DFT results

Compound & Symmetry & Theory & Remark & top zone-centre optical mode [1/cm] \\
\hline
WAlB & Cmcm & PET-OMAD-S (machine-learned potential) & without LO-TO splitting & 743 \\